{"compound": "clean α-Al2O3(0001)", "system": "O atom (in C2H7OSi; bonded to H and Si, and to Al of the surface) of reacted SiMe3(OH) (split into C2H7OSi (on Al and O) and CH3 (on Al)), adsorbed at an areal density of 0.73/nm²", "method": "r2SCAN ΔSCF on r2SCAN+rVV10 geometries", "remark": "its lab check passed, but had no case like this; other products may be lower", "O 1s BE (vs. E_vac of the adsorbate-free surface, one-point calibration to experiment) [eV]": 539.22, "EB(O 1s) − EB(substrate O 1s) [eV]": 3.89, "initial-state contribution to the O 1s core-level shift relative to the substrate peak [eV]": 2.87, "final-state contribution to the O 1s core-level shift relative to the substrate peak [eV]": 1.02}
{"compound": "clean Cu(111)", "system": "O atom (bonded to C; one of 4 alike) of intact adsorbed W(CO)6, adsorbed at an areal density of 1.14/nm²", "method": "r2SCAN ΔSCF on r2SCAN+rVV10 geometries", "remark": "its lab check passed, but had no case like this; at best metastable, as a reacted form is lower; a charge-transfer final state, so the main line may lie higher", "binding energy of the O 1s photoemission line (zero at the Fermi level, calibrated using one measured line) [eV]": 532.95}
{"compound": "hydroxylated α-cristobalite SiO2(101) (single silanols, 4.9 OH/nm²)", "system": "O atom (bonded to C and Al; accepting an H bond from O; one of 2 alike) of intact adsorbed Al(OiPr)3, adsorbed at an areal density of 0.61/nm²", "method": "HSE06 ΔSCF on r2SCAN+rVV10 geometries", "remark": "its lab check passed, but had no case like this", "O 1s BE (vs. E_vac of the adsorbate-free surface, one-point calibration to experiment) [eV]": 536.49, "EB(O 1s) − EB(substrate O 1s) [eV]": -1.47}
{"compound": "surface-hydroxylated m-HfO2(-111) (2.3 OH_t and 2.3 OH_br per nm²)", "system": "surface O atom (bonded to 3 Hf, and to Hf of the adsorbate; 1.0 Å below the adsorbate-free surface's top heavy atom) beside the adsorbed product of the step O-H* + O-Hf(NEtMe)3* → (O)2Hf(NEtMe)2* + HNEtMe (earlier: Hf(NEtMe)4 binds at O-H and loses NEtMe as HNEtMe), adsorbed at an areal density of 0.76/nm²", "method": "HSE06 ΔSCF on r2SCAN+rVV10 geometries", "remark": "its lab check passed, but had no case like this; the product may have lower forms", "O 1s BE (vs. E_vac of the adsorbate-free surface, one-point calibration to experiment) [eV]": 535.28, "EB(O 1s) − EB(substrate O 1s) [eV]": 0.08}
{"compound": "bare RuAl(110) surface", "system": "O atom (bonded to W, and to Al and Ru of the surface) of intact adsorbed WOCl4, adsorbed at an areal density of 1.00/nm²", "method": "PBEsol ΔSCF on r2SCAN+rVV10 geometries", "remark": "its lab check passed, but had no case like this; at best metastable, as a reacted form is lower", "binding energy of the O 1s photoemission line (zero at the Fermi level, calibrated using one measured line) [eV]": 531.01}
{"compound": "bare amorphous InGaZnO4 substrate", "system": "surface O atom (bonded to 2 Ga, and to Ti of the adsorbate; 0.2 Å below the adsorbate-free surface's top heavy atom) beside intact adsorbed Ti(NMe2)4, adsorbed at an areal density of 0.86/nm²", "method": "r2SCAN ΔSCF on r2SCAN+rVV10 geometries", "remark": "its lab check passed, but had no case like this; one small patch, and a learned potential made the glass; at best metastable, as a reacted form is lower", "O 1s BE (vs. E_vac of the adsorbate-free surface, one-point calibration to experiment) [eV]": 535.92, "EB(O 1s) − EB(substrate O 1s) [eV]": -0.12, "initial-state contribution to the O 1s core-level shift relative to the substrate peak [eV]": -0.09, "final-state contribution to the O 1s core-level shift relative to the substrate peak [eV]": -0.03}
{"compound": "hydroxylated wurtzite ZnO(0001), with 5.6 bridging OH per nm²", "system": "O atom (in C2H5O3Zn; bonded to 2 O) of the adsorbed product of the step O-ZnEt* + O3 → O-Zn(OOOEt)* (earlier: ZnEt2 binds at O-H and loses Et as C2H6), coverage 0.92 per nm²", "method": "PBEsol ΔSCF on r2SCAN+rVV10 geometries", "remark": "its lab check passed, but had no case like this; the slab has an unscreened polarization field; the slab's own field lowers the top's lines by roughly 0.2 eV against the substrate's; the product may have lower forms; less sure, as electrons probably drifted into a level that the hole pulls down", "O 1s BE (vs. E_vac of the adsorbate-free surface, one-point calibration to experiment) [eV]": 537.34, "EB(O 1s) − EB(substrate O 1s) [eV]": 3.81}
{"compound": "clean Si-Co-Si trilayer-terminated CoSi2(111)", "system": "O atom (bonded to C and Al, and to Si of the surface) of intact adsorbed AlMe2(OiPr), adsorbed at an areal density of 0.91/nm²", "method": "r2SCAN ΔSCF on r2SCAN+rVV10 geometries", "remark": "its lab check passed, but had no case like this; at best metastable, as a reacted form is lower", "binding energy of the O 1s photoemission line (zero at the Fermi level, calibrated using one measured line) [eV]": 531.99}